First-principles data

At the r2SCAN level, YNi2Ga2 (I4/mmm) shows a states at the Fermi level per eV per atom of its element (Y 4d) of 0.77, a states at the Fermi level per eV per atom of its element (Ni 3d) of 0.50, a states at the Fermi level per eV per atom of its element (Ga 4s) of 0.028 and a states at the Fermi level per eV per atom of its element (Ga 4p) of 0.37.
At the r2SCAN level, Mg2Ag2Zn15 (R-3m) shows a states at the Fermi level per eV per atom of its element (Ag 4d) of 0.034 and a states at the Fermi level per eV per atom of its element (Zn 3d) of 0.007.